Computed values

Sb4SeTe5 in R-3m, -2.25% biaxial strain in the (001) plane | LDA | E(ε) − E(0) 8.072 meV per atom | mean in-plane stress σ_∥ (positive = tensile) -1.857 GPa
anatase TiO2 in I41/amd, +2% biaxial strain in the (001) plane, other dimensions held | PBE | E(ε) − E(0) 13.02 meV per atom | mean in-plane stress σ_∥ (positive = tensile) 8.395 GPa
BaMg₂P₂ in No. 164, biaxially strained by +2.4% in the (101̄0) plane | MACE-MPA-0+D3(BJ) (machine-learned potential) | E(ε) − E(0) 10.14 meV per atom | mean in-plane stress σ_∥ (positive = tensile) 2.715 GPa
MoN₂W in No. 187, biaxially strained by +1% in the (0001) plane | PET-MAD-S 1.6 (machine-learned potential) | E(ε) − E(0) 3.264 meV per atom | mean in-plane stress σ_∥ (positive = tensile) 4.910 GPa
zinc-blende GaSb, biaxially strained by +2% in the (001) plane | LAK | E(ε) − E(0) 6.469 meV per atom | mean in-plane stress σ_∥ (positive = tensile) 1.559 GPa
alpha-BiLi, +2.4% [100] uniaxial strain | LDA (remark: doubtful: the k-mesh, or the interpolation on it, may be too coarse) | E(ε) − E(0) -0.228 meV per atom | uniaxial stress (tension positive) 0.419 GPa
Ge₂SbScTe₅ in No. 156, biaxially strained by +0.5% in the (0001) plane | rev-vdW-DF2 | E(ε) − E(0) 0.380 meV per atom | mean in-plane stress σ_∥ (positive = tensile) 0.385 GPa
CdTe₄Zn₃ in No. 38, +0.8% [001] uniaxial strain | PET-MAD-S 1.6 (machine-learned potential) | E(ε) − E(0) 0.237 meV per atom | uniaxial stress (tension positive) 0.301 GPa
O₅TiW in No. 31, biaxially strained by +2.4% in the (001) plane | PET-OMAD-S (machine-learned potential) | E(ε) − E(0) 11.27 meV per atom | mean in-plane stress σ_∥ (positive = tensile) 5.431 GPa
Cd₄SSe₂Te in No. 156, biaxially strained by -2% in the (0001) plane | PBEsol | E(ε) − E(0) 6.274 meV per atom | mean in-plane stress σ_∥ (positive = tensile) -1.632 GPa
PbS₅Sn₄ in No. 139, +1.5% biaxial strain parallel to (001), zero out-of-plane strain | PBEsol | E(ε) − E(0) 5.190 meV per atom | mean in-plane stress σ_∥ (positive = tensile) 2.276 GPa
orthorhombic BaO₃Ti, biaxially strained by +1% in the (001) plane | SevenNet-l3i5 (machine-learned potential) | E(ε) − E(0) 2.400 meV per atom | mean in-plane stress σ_∥ (positive = tensile) 2.784 GPa
Cu₄S₄Ti in No. 121, biaxially strained by -4.5% in the (001) plane | LDA | E(ε) − E(0) 29.48 meV per atom | mean in-plane stress σ_∥ (positive = tensile) -6.678 GPa
raspite (PbWO4) in P21/c, +0.5% uniaxial strain along [100] | PET-OMat-S (machine-learned potential) | E(ε) − E(0) 0.068 meV per atom | uniaxial stress (tension positive) 0.270 GPa
HfO₄Sn in No. 14, +3% [001] uniaxial strain | SevenNet-l3i5 (machine-learned potential) | E(ε) − E(0) 5.629 meV per atom | uniaxial stress (tension positive) 4.809 GPa
ErNi₂Si₂ in No. 139, biaxially strained by -1.5% in the (100) plane | CHGNet 0.3.0 (machine-learned potential) | E(ε) − E(0) 2.925 meV per atom | mean in-plane stress σ_∥ (positive = tensile) -2.109 GPa
ScInN2 in R-3m, +3% biaxial strain in the (11-20) plane | PBE | E(ε) − E(0) 24.42 meV per atom | mean in-plane stress σ_∥ (positive = tensile) 10.44 GPa
Ag₅AuIn₂ in No. 21, -1.6% [010] uniaxial strain | PET-OMat-S (machine-learned potential) | E(ε) − E(0) 0.298 meV per atom | uniaxial stress (tension positive) -0.184 GPa
SnSiO4 in P2, -0.8% biaxial strain in the (100) plane | PBEsol | E(ε) − E(0) 0.402 meV per atom | mean in-plane stress σ_∥ (positive = tensile) -0.410 GPa
hexagonal O₃W in No. 191, +1% [112̄0] uniaxial strain | PBE | E(ε) − E(0) 1.516 meV per atom | uniaxial stress (tension positive) 3.431 GPa
BaBiClO₂ in No. 63, +2% biaxial strain parallel to (001), zero out-of-plane strain | PET-OMat-S (machine-learned potential) | E(ε) − E(0) 4.387 meV per atom | mean in-plane stress σ_∥ (positive = tensile) 1.407 GPa
Ga6PAs5 in P3m1, +2.4% biaxial strain in the (10-10) plane | GFN1-xTB (tight binding) | E(ε) − E(0) 9.692 meV per atom | mean in-plane stress σ_∥ (positive = tensile) 2.644 GPa
O₄TaTi in No. 65, biaxially strained by -1.5% in the (100) plane | MACE-MPA-0 (machine-learned potential) | E(ε) − E(0) 7.087 meV per atom | mean in-plane stress σ_∥ (positive = tensile) -7.065 GPa
AuIn₃Ni₂ in No. 65, +1% [010] uniaxial strain | PET-OMat-S (machine-learned potential) | E(ε) − E(0) 0.561 meV per atom | uniaxial stress (tension positive) 0.957 GPa
3R-CuInO₂, biaxially strained by +0.5% in the (101̄0) plane | PBEsol | E(ε) − E(0) 0.539 meV per atom | mean in-plane stress σ_∥ (positive = tensile) 1.327 GPa
Mo₂NbW in No. 6, biaxially strained by -2% in the (001) plane | PET-OMAD-S (machine-learned potential) | E(ε) − E(0) 13.25 meV per atom | mean in-plane stress σ_∥ (positive = tensile) -6.746 GPa
Cl₂Pb, two-dimensional structure, under an in-plane biaxial strain of +4.5% | PET-OMat-S (machine-learned potential) | E(ε) − E(0) 14.68 meV per atom | mean normal membrane stress (tension positive) 0.880 N/m
SiGe in R-3m, +2% biaxial strain in the (10-10) plane | Tersoff (force field) | E(ε) − E(0) 9.373 meV per atom | mean in-plane stress σ_∥ (positive = tensile) 3.432 GPa
zinc-blende InAs in F-43m, -2.4% biaxial strain in the (001) plane | PET-OMAD-S+D3(BJ) (machine-learned potential) | E(ε) − E(0) 7.188 meV per atom | mean in-plane stress σ_∥ (positive = tensile) -1.764 GPa
LiNaTe₂ in No. 194, +1.5% biaxial strain parallel to (0001), zero out-of-plane strain | PBE | E(ε) − E(0) 2.158 meV per atom | mean in-plane stress σ_∥ (positive = tensile) 0.749 GPa
spinel MoNa₂O₄, biaxially strained by -1% in the (001) plane | PBEsol | E(ε) − E(0) 0.954 meV per atom | mean in-plane stress σ_∥ (positive = tensile) -1.226 GPa
wurtzite InN in No. 186, biaxially strained by +0.75% in the (0001) plane | GFN1-xTB (tight binding) | E(ε) − E(0) 0.814 meV per atom | mean in-plane stress σ_∥ (positive = tensile) 0.970 GPa